Computed values

AgGaO2 (Pna21), (010) surface, 14.2 Å film by PBEsol+D3(BJ) => conduction band minimum below the vacuum level 5.52 eV
Ir3La2PdSi4 (P-4m2), neutral Va(La) defect, 30-atom cell, from the pure elements by PET-OMAD-S (machine-learned potential) => defect formation enthalpy ΔH_f 4.03 eV
FOPu (P4/nmm) by HSE06 (remark: doubtful) => theoretical E_gap 1.87 eV
FeTa5 (P4/mmm), (110) surface, 9.0 Å film by HSE06 => magnetization M 0.11 μ_B/atom
Mg3Pt2Zr (Pmc21) by PET-OMat-S (machine-learned potential) => ΔH_f -0.73 eV per atom
RhCo8 (I4/mmm), (100) surface, 3.7 Å film by PBEsol => density of states within about 0.2 eV of the Fermi energy 1.561 states/eV per atom, spin polarization near E_F -74.65 %, largest on-site spin moment 1.925 Bohr magnetons
BiGaHf2Pt2 (I-42d), (110) surface, 6.7 Å film by MS1 => work function 4.14 eV
Co2S25 (P1), far pair by rVV10 => shortest Co–Co distance 4.113 Å
AlCo2Si2 (P-3m1), In(Al) defect, 1 in 9 by r2SCAN+rVV10+SOC => density of states within about 0.4 eV of the Fermi energy 0.324 states/eV per atom
CoNi5Pt6 (Cmmm), (010) surface, 11.4 Å film by PBEsol => surface energy 2.40 J/m^2
Ag7Ni (Fm-3m), Cu(Ag) defect (next to 12 Ag), 1 in 28 by r2SCAN+rVV10 => energy of substitution 0.27 eV
Mo2S4Te2W (Cm), sheet, 2 layers by HISS+SOC => electron effective mass m* 0.70 mₑ
ilmenite CdO3Sn, Ag(Sn) defect, 25% Ag by LDA => net spin magnetisation per cell 1 Bohr magnetons, largest on-site spin moment 0.253 Bohr magnetons
Br6CaPb2, Te(Br) defect (next to 3 Pb) in a sheet, 1 in 18 by rev-vdW-DF2 (remark: doubtful) => valence band maximum below the vacuum level 6.56 eV
Al6Cu5Ni (Cmmm), neutral Va(Al) defect (next to 6 Al, 6 Cu and 2 Ni), 36-atom cell by AM05 => density of states within about 0.4 eV of the Fermi energy 0.238 states/eV per atom
Cr3GeC (Cmcm), neutral C-on-Ge antisite, 30-atom cell, from the pure elements by r²SCAN (remark: doubtful) => defect formation enthalpy ΔH_f 1.88 eV